{"formula": "SbAsTe₃", "sg": "Pm, monoclinic", "case": "Pm configuration, 67% heteroatomic pairs", "xc": "Hartree-Fock", "remark": "doubtful: it includes the strain energy of another functional's geometry", "relative energy E_rel (reference: P21/m ordering) [meV atom⁻¹]": -29.04}
{"formula": "SbSeCl", "sg": "C2, monoclinic", "xc": "r2SCAN+D3(BJ)", "remark": "doubtful: it includes the strain energy of another functional's geometry", "relative energy E_rel (reference: P21/m ordering) [meV atom⁻¹]": 82.14}
{"formula": "ordered MoS₀.₅Se₁.₅", "sg": "Pmm2, orthorhombic", "xc": "r2SCAN+D3(BJ)", "relative energy E_rel (reference: P21/m ordering) [meV atom⁻¹]": 0.650}